According to DFT-HSE06, KNaPa2S5 in I4/mcm has a theoretical band gap of 0.83 eV.

According to DFT-r2SCAN, La3Pt2Sn4 in C2/m has an electrons per atom (filled shells, Sn 5s) of 1.3, a band centre from the Fermi level (filled shells, Sn 5s) of -7.53 eV, an electrons per atom (filled shells, Sn 5p) of 2.8 and a band centre from the Fermi level (filled shells, Sn 5p) of -2.41 eV.

At the DFT-r2SCAN level, Cu3La4Pt in Pmm2 shows a net spin moment (with spin-orbit coupling) of 0.31 μB per formula unit.

At the r2SCAN+U shifted to the HSE06 gap level, Bi2FeGaO6 in P2_1/c shows an onset of direct absorption at 1 per μm of 3.09 eV, a theoretical onset above band gap of 0.16 eV, an onset of direct absorption at 10 per μm of 3.35 eV, a direct absorption at 589 nm of 0.00 per μm and an efficiency of an ideal solar cell 0.5 μm thick by direct absorption of 3.5 %.